First-principles data

(110) intermetallic TaAl surface (I4$_{1}$/amd, tetragonal), 11.1 Å film by PET-OMAD-S (machine-learned potential) → surface energy σ 2.55 J m-2
intermetallic Nb$_{3}$W$_{2}$Mo (P4mm, tetragonal) by HSE06 → electronic density of states near the Fermi level (within about 0.2 eV) 0.564 states/eV per atom
GaBN$_{2}$ (Amm2, orthorhombic) by vdW-DF3-opt2 → m$_{e}$* 0.55 m0
TaTi2SnS8 (P2/m) by r²SCAN+D3(BJ) → average distance from Ti to its 6 nearest neighbors 2.446 angstrom
intermetallic MnRh$_{2}$Ga (P4/mmm, tetragonal), In atom occupying a Ga lattice site (InGa), 1 in 8 by r²SCAN+rVV10 (remark: doubtful: it includes the strain energy of another functional's geometry) → substitution energy E$_{sub}$ 0.74 eV
(001) intermetallic Ca$_{3}$In$_{3}$Sn$_{2}$ surface (Cmcm, orthorhombic), 16.3 Å film by PBEsol → electronic density of states near the Fermi level (within about 0.2 eV) 0.518 states/eV per atom
Ga$_{2}$Al$_{4}$N$_{5}$As (Cm, monoclinic), C atom occupying a N lattice site (CN) (site 2 of 5), 1 in 10 by LDA (remark: doubtful: it includes the strain energy of another functional's geometry) → substitution energy E$_{sub}$ 2.80 eV
Rb$_{4}$NiO$_{4}$ (rubidium nickel oxide) (C2/m, monoclinic), neutral missing Rb atom (VRb) (4-fold site), 36-atom cell, from the pure elements by PBEsol → ΔE$_{f}$ 1.87 eV